First-principles data

In₃Ga₄As₂Sb₅ (P1) by HSE06 hybrid DFT => calculated widest gap in the density of states around E_F 0.238 eV, calculated energy separation between the highest filled and lowest empty states 0.238 eV